crystal; case; functional; isotropic hyperfine constant a(⁷Li) [MHz]; anisotropic ⁷Li hyperfine constant b (A∥ = a + 2b) [MHz]; nuclear quadrupole coupling constant of lithium-7 [MHz]; spin density integrated over the atom's Voronoi cell [electrons]
wurtzite gallium mononitride; nearest-neighbor Zn_Ga–Li_Ga pair, charge -1, spin 1, about Cs symmetry, nucleus: Li with 4 N at 1.94 to 2.28 Å, part of the defect, 2.28 Å from the atom with the most spin; DD-PBE0 on HSE06 geometries; -2.94; -1.59; 0.34; 0.063